Calculated properties

Y4AsTeSe2 (P2/m) was studied in r2SCAN+rVV10, where its bulk modulus B equals 78 GPa.

Within r2SCAN+rVV10, Rb2SbBr6 (Fm-3m) is found to have an absorption cross section per particle volume (C_abs/V) for a small sphere immersed in water, 400 to 700 nm of 3.1 μm²/μm³ and an absorption cross section per particle volume (C_abs/V) for a small sphere immersed in water, 700 to 1350 nm of 0.75 μm²/μm³.